[HSE06+SOC] Ge/Al0.75Ga0.25As0.375P0.5Sb0.125 on GaAs(110): VBM of Ge relative to Al0.75Ga0.25As0.375P0.5Sb0.125 = 1.00 eV, calculated Eg(Ge) = 0.711 eV, calculated Eg(Al0.75Ga0.25As0.375P0.5Sb0.125) = 1.75 eV
[r2SCAN+rVV10 with HSE06 band edges] TiNb3O6(10-11) [R-3]/ZnS(110) [F-43m] heterojunction: VBM of TiNb3O6 relative to ZnS = 0.827 eV, CBM of TiNb3O6 relative to ZnS = -1.23 eV
[r2SCAN+rVV10] YSb(100) [Fm-3m]/ZnSnSb2(100) [I-42d] junction: minimum distance across the interface d_min = 2.79 Å, interfacial dipole = -0.550 eV
[r2SCAN+rVV10] F-43m GaP(110) on Fm-3m BaF2(111): work of separation W_sep = 0.599 J/m2, minimum distance across the interface d_min = 1.92 Å, interfacial dipole = 1.84 eV
[r2SCAN+rVV10 with HSE06 band edges] As2Te3(001) [C2/m]/ZnS(100) [F-43m] heterojunction: VBM of As2Te3 relative to ZnS = 0.711 eV, CBM of As2Te3 relative to ZnS = -2.03 eV
[r2SCAN+rVV10] KBr(001) (rock salt structure) with a Pt(111) overlayer (remark: this method failed a lab check: a work of adhesion's change between two substrates): work of separation W_sep = 0.580 J/m2, metal–substrate work of adhesion Wa (not exceeding 2σ_metal) = 0.579 J/m2, contact angle (CA) = 136 °
[r2SCAN] Zr2Si on SiGe(110): interfacial energy γ = 0.758 J/m2
[r2SCAN+rVV10 with HSE06 band edges] Pt(111) [Fm-3m] contact on PbBr2(001) [Pnma] (remark: this method failed a lab check: a barrier's change between two metals on one substrate): Schottky barrier to the conduction band = 1.40 eV, Schottky barrier to the valence band = 2.11 eV